| Formula | Space group | System | Theory | Remark | Substitution energy [eV] |
|---|---|---|---|---|---|
| monoclinic Sn4S5Se3 | Pm | substitutional chlorine on the selenium site (Cl_Se) (site 3 of 3), site fraction 1/6 | PBEsol+D3(BJ) | doubtful: it includes the strain energy of another functional's geometry | -0.78 |
| trigonal TiHfS2Se2 | P3m1 | substitutional tellurium on the sulfur site (Te_S) (next to 3 Hf), site fraction 1/8 | r2SCAN meta-GGA | doubtful: it includes the strain energy of another functional's geometry | 1.50 |
| Ac3In | P63/mmc | Hf substituting for Ac, 1 in 18 | PET-OMat-S (machine-learned potential) | - | 1.24 |
| MgZnO2 | P3m1 | Ag substituting for Zn (site 1 of 2), 1 in 8 | DFT (PBEsol) | - | 3.90 |